Simulation summary

At the r2SCAN meta-GGA level, tetragonal PtTa2Ti (space group P42/mmc) shows a V/N of 16.8 A^3/atom.